DFT results

Q: What does HISS give for interstitial-type O defect near the boundary of non-crystalline Al₂O₃ on non-crystalline In₃GaZn₂O₈ (2.5 Å into the amorphous In3GaZn2O8 from interface 2, bonded to 1 Ga + 2 In + 1 Zn at charge +1, bonded to 3 In + 1 Zn at charge -2) (remark: one site in one model; one charge is only metastable; the glass itself may hold the carrier; not converged with the cell's size; the same calculation in HSE06 missed its lab check)?
A: The transition level above valence band of amorphous In3GaZn2O8 (0/-1) is 3.20 eV.

Q: What does TASK give for In on Hf's site near the interface of amorphous HfO2 on amorphous In3GaZn2O8 (1.2 Å into the amorphous HfO2 from interface 2, at a site bonded to 6 O) (remark: one site in one model; a metastable level in HSE06; involves a charge at which the stack's own anions bond to each other; the same calculation in HSE06 missed its lab check)?
A: The transition level above valence band of amorphous In3GaZn2O8 (+1/0) is 0.39 eV.